{"formula": "Al3RuFe2", "sg": "P4/mmm", "xc": "HSE06", "remark": "doubtful: it relaxed to a cell whose proportions differ from the given one's by over 8%", "total magnetic moment per atom [Bohr magnetons per atom]": 0.86}
{"formula": "B20 CoSi", "sg": "P213", "xc": "HSE12s", "volume [Å³ per atom]": 10.2}
{"formula": "Ga3AlCu2O8", "sg": "R-3m", "xc": "AM05+SOC", "density of electronic states g(E) within roughly 0.4 eV on either side of the Fermi level [states/eV per atom]": 0.499, "largest local magnetic moment (spin contribution) [Bohr magnetons]": 0.612, "maximum absolute m_orb over all atomic sites [Bohr magnetons]": 0.149}
{"formula": "Ru7Nb", "sg": "Cmm2", "xc": "HSE06", "theoretical bandgap [eV]": 0.00}
{"formula": "SbGa2NAs2", "sg": "Imm2", "xc": "HSE06", "density of electronic states g(E) within roughly 0.2 eV on either side of the Fermi level [states/eV per atom]": 0.256}
{"formula": "NiRhSr", "sg": "Imma", "xc": "PET-OMat-S (machine-learned potential)", "volume [Å³ per atom]": 18.2}
{"formula": "Ti2TaZrGe2", "sg": "P4mm", "xc": "r2SCAN", "volume [Å³ per atom]": 17.1}
{"formula": "NiZr3O", "sg": "Cmcm", "case": "ε_biax = +1% in the (001) plane", "xc": "PBEsol", "lowest zone-center optical phonon frequency (negative if imaginary) [1/cm]": 87.21}
{"formula": "MgCaSe2", "sg": "P4/mmm", "xc": "vdW-DF-C09", "effective mass of electrons [m_e]": 0.27}
{"formula": "MgSrO2", "sg": "P4/nmm", "xc": "HSE06", "remark": "doubtful: two programs disagree under PBEsol", "c [Å]": 7.514}
{"formula": "Si2SeO3", "sg": "C2", "xc": "PET-MAD-S 1.6 (machine-learned potential)", "volume [Å³ per atom]": 17.7}
{"formula": "wurtzite cadmium sulphide", "sg": "P6_3mc", "case": "+2% strain applied along the [0001] axis", "xc": "AM05", "strain energy Es [meV/atom]": 1.962, "axial stress under uniaxial loading (tensile positive) [GPa]": 1.410}
{"formula": "AgGeSb", "sg": "F-43m", "xc": "PBEsol", "density of electronic states g(E) within roughly 0.2 eV on either side of the Fermi level [states/eV per atom]": 0.247, "average vF [10⁵ m/s]": 6.265}
{"formula": "Zn3CdSeTe3", "sg": "Amm2", "xc": "GLLB-SC", "theoretical bandgap [eV]": 1.56}
{"formula": "dhcp palladium", "case": "-1.6% strain applied along the [11-20] axis", "xc": "LDA", "theoretical bandgap [eV]": 0.00, "experimental value": "unstrained Pd (phase not stated): band gap 0 eV (a metal, no gap)"}
{"formula": "Sc3K3TeSe5", "sg": "Cm", "xc": "PBEsol", "directional harmonic mean hole mass ⟨1/mh*⟩⁻¹ [m_e]": 0.352, "polycrystalline shear modulus in the Voigt-Reuss-Hill approximation [GPa]": 25.72, "isotropic Young's modulus in the Voigt–Reuss–Hill (VRH) scheme [GPa]": 63.86, "highest Γ-point phonon frequency of the simulation cell [1/cm]": 269.1, "energy of mixing ΔE_mix (reference states: KScSe2 and KScTe2, both in space group R-3m) [meV/atom]": 9.946, "Poisson's ratio (Hill)": 0.241}
{"formula": "wurtzite cadmium selenide", "sg": "P6_3mc", "case": "ε_biax = -2% in the (10-10) plane", "xc": "HSEsol", "lowest zone-center optical phonon frequency (negative if imaginary) [1/cm]": 32.67}
{"formula": "ZnLiSbO4", "sg": "I-4", "xc": "M06", "theoretical bandgap [eV]": 4.62}
{"formula": "Rb3Ag3Sb2", "sg": "R-3m", "xc": "r2SCAN", "remark": "without LO-TO splitting", "highest Γ-point phonon frequency [1/cm]": 197}
{"formula": "Sn5MgTe6", "sg": "C2/m", "xc": "M06-SX", "theoretical bandgap [eV]": 0.53}
{"formula": "YSnN2", "sg": "R-3m", "xc": "LDA", "theoretical bandgap [eV]": 0.00}
{"formula": "RuNb3", "sg": "Fm-3m", "xc": "r2SCAN", "volume [Å³ per atom]": 16.6}
{"formula": "Pt3Ti3GeSi2", "sg": "Imm2", "xc": "PBEsol", "θD from the mean sound velocity [K]": 356.5}
{"formula": "WNbTa2O6", "sg": "R3", "xc": "LDA", "remark": "doubtful: it includes the strain energy of another functional's geometry", "enthalpy of formation [eV/atom]": -2.35}